First-principles data

CdI2-type MgCl₂, neutral Cuᵢ center, simulation box of 27 atoms
functional: rev-vdW-DF2
calculated largest E_g near the Fermi energy: 2.145 eV
calculated energy of the lowest unoccupied state relative to the highest occupied state: 0.000 eV
measured: undoped MgCl2 (R-3m): band gap = 9.2 eV

ordered Hf₀.₅Zr₀.₅O₂ (010) surface (space group Pmmn, no. 59), 3.6 Å slab
functional: HSE06@PBE
calculated E_g: 5.53 eV

Bi₄Sb₂Te₉ (space group C2/m, no. 12), sheet, 2 ML
functional: PET-MAD-S 1.6+D3(BJ) (machine-learned potential)
cleaving energy: 0.33 J m⁻²

HfZrH4 (space group Imma), neutral O interstitial, 24-atom cell, from the pure elements
functional: LDA
remark: doubtful: it includes the strain energy of another functional's geometry
energy of formation: -4.08 eV

BaTi2As2O (space group P4/mmm), La substituting for Ba, 1 in 4
functional: PBEsol
DOS within ~0.4 eV of E_F: 0.635 states/eV per atom

CdPt₅As (space group P4/mmm, no. 123)
functional: PBE
remark: doubtful: the average over energy may be far from the value at the Fermi level itself, and can even change the other way
DOS within ~0.4 eV of E_F: 0.432 states/eV per atom

W (space group Im-3m), (110) surface, 4.5 Å film
functional: PBEsol
average nearest-neighbor distance: 2.601 Å
geometric slab thickness excluding atomic radii: 2.069 Å
shortest nearest-neighbor distance: 2.601 Å

AlNi, (11-20) film, roughly 8 Å in thickness, a {110} face of the cubic parent, outermost aluminum substituted with indium
functional: PBEsol
work function Φ: 4.06 eV